When an intermediate of the gas-phase ligand exchange Co(acac)2 + BH3 → CoH(acac) + BH2OC(CH3)(CHC(CH3)(O)) (quartet, with both the old and the new bonds; acac: acetylacetonate) is calculated with PBE0-D3(BJ)//ωB97X-D3(BJ) (remark: not checked against measurements), the enthalpy relative to the separated reactants at 298 K is -87.6 kJ/mol.
When the gas-phase dissociation GaCl(NH2)2⁺ → GaCl(NH2) + NH2⁺ is calculated with ωB97M-V//ωB97X-D3(BJ) (remark: not checked against measurements), the dissociation energy (T = 0 K) is 5.54 eV.